| crystal | symmetry | system | method | result |
|---|---|---|---|---|
| Ni2Al3 | P-3m1 | Ag migration by the vacancy mechanism, on Ni's site, paired with a vacancy of Ni | r2SCAN meta-GGA | Q_Bader(Ag), lowest-energy state -2.14 e; magnetic moment of Ag in the lowest-energy state 0 Bohr magnetons; relaxation volume in the lowest-energy state 7.0 Å^3; shortest Ag-Al distance in the lowest-energy state 2.57 Å; shortest Ag-Ni distance in the lowest-energy state 2.78 Å |
| Ta5N6 | P63/mcm | silver diffusing interstitially | r2SCAN meta-GGA | QTAIM (Bader) net atomic charge of Ag at the saddle point 0.47 e; Ag magnetic moment at the saddle point 0 Bohr magnetons; transition-state relaxation volume 18.5 Å^3; d_min(Ag-N) at the TS 2.02 Å |